Computed values

crystal; space group; case; method; remark; energy relative to the Cm order with 42% unlike pairs [meV/atom]
In3GaN4; Pm; -; DFT (r2SCAN); -; -7.187
ordered CdSe₀.₂₅Te₀.₇₅; Cc; -; hybrid DFT (HSE06); doubtful: it includes the strain energy of another functional's geometry; -1.281
SnSi3Ge4; Pm; -; DFT (PBEsol); doubtful: it includes the strain energy of another functional's geometry; -5.581
InGa3As4; Cm; Cm order with 46% unlike pairs; DFT (PBEsol); -; -3.287
ordered Sc₀.₂₅Al₀.₇₅N; Cm; Cm ordered phase, 46% dissimilar pairs; r2SCANh; doubtful: it includes the strain energy of another functional's geometry; -13.99